DFT results

r2SCAN predicts that Ir2Al9 (P21/c) has a mean on site force constant (Ir) of 260 N/m and a mean on site force constant (Al) of 116 N/m.

r2SCAN+rVV10 gives SbBO3 (P21/c) a mean on site force constant (Sb) of 295 N/m, a mean on site force constant (B) of 602 N/m and a mean on site force constant (O) of 320 N/m.

r2SCAN+rVV10 gives monoclinic AuCsPS$_{2}$Se (C2/m) a mean on site force constant (Cs) of 33 N/m, a mean on site force constant (Au) of 131 N/m, a mean on site force constant (P) of 330 N/m, a mean on site force constant (Se) of 115 N/m and a mean on site force constant (S) of 169 N/m.

r2SCAN+U+rVV10 gives Mn3In2Cl8 (C2/m) a mean on site force constant (Mn) of 86 N/m, a mean on site force constant (In) of 24 N/m and a mean on site force constant (Cl) of 57 N/m.

r2SCAN+U predicts that Ca2CoTiO6 (P21/c) has a mean on site force constant (Ca) of 121 N/m, a mean on site force constant (Co) of 474 N/m, a mean on site force constant (Ti) of 267 N/m and a mean on site force constant (O) of 187 N/m.

r2SCAN predicts that orthorhombic CaGe (Cmcm) has a mean on site force constant (Ca) of 69 N/m and a mean on site force constant (Ge) of 93 N/m.

r2SCAN gives hexagonal FLu$_{3}$O$_{12}$Se$_{4}$ (P6$_{3}$) a mean on site force constant (Lu) of 232 N/m, a mean on site force constant (Se) of 567 N/m, a mean on site force constant (O) of 236 N/m and a mean on site force constant (F) of 110 N/m.

r2SCAN gives monocalcium aluminate-II a mean on site force constant (Ca) of 116 N/m, a mean on site force constant (Al) of 469 N/m and a mean on site force constant (O) of 275 N/m.

r2SCAN predicts that monoclinic AgBO$_{6}$Si$_{2}$ (C2/c) has a mean on site force constant (Ag) of 97 N/m, a mean on site force constant (Si) of 740 N/m, a mean on site force constant (B) of 481 N/m and a mean on site force constant (O) of 392 N/m.

r2SCAN gives cubic IrSn$_{2}$ (Fm$\bar{3}$m) a mean on site force constant (Ir) of 135 N/m and a mean on site force constant (Sn) of 129 N/m.

r2SCAN gives trigonal palladium metaarsenate (P$\bar{3}$1m) a mean on site force constant (Pd) of 172 N/m, a mean on site force constant (As) of 572 N/m and a mean on site force constant (O) of 282 N/m.

r2SCAN+rVV10 gives tetragonal Ba$_{2}$OTe (P4/nmm) a mean on site force constant (Ba) of 81 N/m, a mean on site force constant (O) of 81 N/m and a mean on site force constant (Te) of 49 N/m.